Task: estimate the r2SCAN meta-GGA result for Ta₂W₃Re₂ [I4/mmm].
Answer: shear modulus μ 149 GPa and Young's modulus of elasticity 385 GPa

Q: What does Boltzmann equation in the hybrid HSE06 give for Ca₂Mn₃O₈ [C2/m]?
A: The relative weight of the Wigner coherence term in κ_lat at room temperature (BTE with the HSE06 hybrid functional) is 1.81 % and the mode-averaged phonon linewidth normalized by frequency at room temperature with the HSE06 hybrid functional is 0.8 %.